First-principles data

K2SnHfTe2Se2 (P2/m) by HSE06 hybrid DFT => calculated band-gap energy 0.60 eV
diamond-cubic Ge (Fd-3m) by HSE06 hybrid DFT => calculated band-gap energy 0.77 eV